* TaNi7P2 (I4/mmm), (103) surface, no spin: DFT (r2SCAN) surface energy per unit area 1.84 J/m^2
* NaY2OF5 (P3m1), (11-20) surface: DFT (r2SCAN) surface energy per unit area 0.70 J/m^2
* GaAlN2 (Pna21), (210) surface: r2SCAN+rVV10 surface energy per unit area 2.42 J/m^2
* Nb3O4N2(102) surface (#140): DFT (r2SCAN) (remark: perhaps lowered by a distortion) surface energy per unit area 0.40 J/m^2
* MgSr2TeO6(101) surface (#12): DFT (r2SCAN) surface energy per unit area 1.38 J/m^2
* cubic Laves phase Al2La(210) surface (#227): DFT (r2SCAN) surface energy per unit area 1.23 J/m^2
* SnK4Se4(110) surface (#218): r2SCAN+rVV10 surface energy per unit area 0.50 J/m^2
* Zr5Ge2 (C2/c), (31-1) surface: DFT (r2SCAN) surface energy per unit area 1.81 J/m^2
* Pd3S8(3-1-21) surface (#148): DFT (r2SCAN) surface energy per unit area 0.44 J/m^2
* NiCa2Si3(0001) surface (#191), spin polarization neglected: DFT (r2SCAN) surface energy per unit area 1.28 J/m^2
* Cu3Ga5Sb2S6 (I-43m), (110) surface: DFT (r2SCAN) surface energy per unit area 0.45 J/m^2
* K3Bi2(AsO4)3 (C2/c), (110) surface: DFT (r2SCAN) surface energy per unit area 0.48 J/m^2
* Nb2MoCN2 (Amm2), (013) surface: DFT-PBEsol surface energy per unit area 3.15 J/m^2
* Ga5CoTi(112) surface (#123), spin polarization neglected: DFT (r2SCAN) surface energy per unit area 1.04 J/m^2
* NaCaSbO4 (Pbcn), (100) surface: DFT (r2SCAN) surface energy per unit area 0.98 J/m^2
* Cr2AuB2 (I-4m2), (001) surface: DFT (r2SCAN) surface energy per unit area 1.42 J/m^2
* Co5Na2O10(001) surface (#2): r2SCAN+U+rVV10 (remark: may be polar) surface energy per unit area 1.05 J/m^2
* Ga3Ta2Zr3C(312) surface (#63): DFT (r2SCAN) surface energy per unit area 1.89 J/m^2
* In4Pt2Y5(100) surface (#55): DFT (r2SCAN) surface energy per unit area 1.19 J/m^2
* LiGeIrO4(001) surface (#91): DFT (r2SCAN) surface energy per unit area 1.29 J/m^2
* AlNiCu2(104) surface (#99), spin polarization neglected: DFT (r2SCAN) surface energy per unit area 1.73 J/m^2
* Na2SnO6H6(0001) surface (#148): DFT (r2SCAN) surface energy per unit area 0.19 J/m^2
* Sc2MgCu2 (P4/mbm), (110) surface: DFT (r2SCAN) surface energy per unit area 1.42 J/m^2
* Li2O (P42/mnm), (210) surface: DFT (r2SCAN) surface energy per unit area 0.89 J/m^2